Within rev-vdW-DF2, TiTa2Nb5 [I4/mmm] is found to have an electronic density of states near the Fermi level (within about 0.4 eV) of 1.518 states/eV per atom.

Mg5Zn4 [I4/mmm, #139] was studied in r²SCAN+D3(BJ), where its electronic density of states near the Fermi level (within about 0.4 eV) equals 0.308 states/eV per atom.

Within hybrid DFT (HSE06), Sr2RhPt3Si4 [P-4m2, #115] is found to have an electronic density of states near the Fermi level (within about 0.4 eV) of 0.356 states/eV per atom.

CuIrCl6 [C2/m, #12] was studied in rVV10, where its electronic density of states near the Fermi level (within about 0.4 eV) equals 0.658 states/eV per atom, its spin polarisation in the vicinity of the Fermi level equals -27.28 % and its largest atomic spin magnetic moment equals 0.473 μ_B.

ScTaRuIr [F-43m, #216] was studied in DFT (r2SCAN), where its electronic density of states near the Fermi level (within about 0.4 eV) equals 0.797 states/eV per atom.

Within AM05, ordered Hf0.5Ti0.5V5 [C2/m, #12] is found to have an electronic density of states near the Fermi level (within about 0.4 eV) of 1.606 states/eV per atom.

Hf3Ti4TaN8 [R-3m, #166] was studied in DFT (PBEsol), where its electronic density of states near the Fermi level (within about 0.4 eV) equals 0.385 states/eV per atom.

Within r²SCAN+SOC, Mg5In2Ga [C2/m] is found to have an electronic density of states near the Fermi level (within about 0.4 eV) of 0.342 states/eV per atom.

A neutral O monovacancy (V_O) in Ti6Sn2O [Fm-3m, #225] (36 atoms/cell) was studied in DFT (r2SCAN), where its electronic density of states near the Fermi level (within about 0.4 eV) equals 1.060 states/eV per atom.

Within SOGGA, CuAl2O4 [Fd-3m, #227] is found to have an electronic density of states near the Fermi level (within about 0.4 eV) of 0.484 states/eV per atom, a spin polarisation in the vicinity of the Fermi level of -69.72 % and a largest atomic spin magnetic moment of 0.638 μ_B.

Within hybrid DFT (HSE06), P at the O position (P_O) (next to 2 Hf and 1 Nb) in HfNbO4 [P-42_1m, #113] (1/16 substitution) (remark: doubtful: the run may have ended in a false, metastable or unconverged electronic or spin state) is found to have an electronic density of states near the Fermi level (within about 0.4 eV) of 0.187 states/eV per atom.

Within r²SCAN+rVV10, a neutral Cr vacancy (site 2 of 3) in NbCrCo [Amm2] (36-atom cell) is found to have an electronic density of states near the Fermi level (within about 0.4 eV) of 1.159 states/eV per atom.

Within DFT (PBEsol), Fe14ZnGe [Cmmm] is found to have an electronic density of states near the Fermi level (within about 0.4 eV) of 0.923 states/eV per atom, a spin polarisation in the vicinity of the Fermi level of 3.34 % and a largest atomic spin magnetic moment of 2.322 μ_B.

Within HISS, La3ZrSb5 [P6_3/mcm, #193] is found to have an electronic density of states near the Fermi level (within about 0.4 eV) of 0.276 states/eV per atom.

Au at the Pt position (Au_Pt) (site 2 of 3) in V4MoPt5 [P4/mmm, #123] (10% Au-doped) was studied in vdW-DF-cx, where its electronic density of states near the Fermi level (within about 0.4 eV) equals 0.852 states/eV per atom.

Within WC, a neutral Pu vacancy in PuPt2 [Fd-3m] (24-atom cell) is found to have an electronic density of states near the Fermi level (within about 0.4 eV) of 2.273 states/eV per atom, a spin polarisation in the vicinity of the Fermi level of 75.21 %, a net spin magnetisation per cell of 35.84 μ_B and a largest atomic spin magnetic moment of 4.891 μ_B.

anti-NiAs-type NbN was studied in DFT (r2SCAN), where its electronic density of states near the Fermi level (within about 0.4 eV) equals 0.190 states/eV per atom.

A neutral Hf monovacancy (V_Hf) (next to 6 Hf, 1 Sc and 5 Zr) in Sc3Hf4Zr4 [P-1, #2] (44 atoms/cell) was studied in hybrid DFT (HSE06), where its electronic density of states near the Fermi level (within about 0.4 eV) equals 0.984 states/eV per atom.

Within DFT (r2SCAN), a neutral Ge monovacancy (V_Ge) (site 5 of 8) in TaW2MoGe8 [Pm, #6] (24 atoms/cell) is found to have an electronic density of states near the Fermi level (within about 0.4 eV) of 0.331 states/eV per atom.

Within HSEsol, a neutral Hf monovacancy (V_Hf) in HfTi4C2N3 [R3m, #160] (40 atoms/cell) is found to have an electronic density of states near the Fermi level (within about 0.4 eV) of 0.208 states/eV per atom.

Sb at the vanadium position (Sb_V) (site 1 of 2) in ordered WVS3.5Se0.5 [P1, #1] (1/4 substitution) was studied in HSE06+D3(BJ), where its electronic density of states near the Fermi level (within about 0.4 eV) equals 0.039 states/eV per atom, its spin polarisation in the vicinity of the Fermi level equals -33.99 %, its net spin magnetisation per cell equals 3.959 μ_B and its largest atomic spin magnetic moment equals 1.298 μ_B.

Hf3Co4Si4 [Immm, #71] was studied in DFT (r2SCAN), where its electronic density of states near the Fermi level (within about 0.4 eV) equals 0.599 states/eV per atom.

Within MN12-SX, a neutral Mg monovacancy (V_Mg) (next to 10 Mg and 2 Ni) in Mg5Ni [P-62m, #189] (36 atoms/cell) is found to have an electronic density of states near the Fermi level (within about 0.4 eV) of 0.376 states/eV per atom.

Within r²SCAN-L, Hf5TaC4N2 [P-3m1, #164] is found to have an electronic density of states near the Fermi level (within about 0.4 eV) of 0.188 states/eV per atom.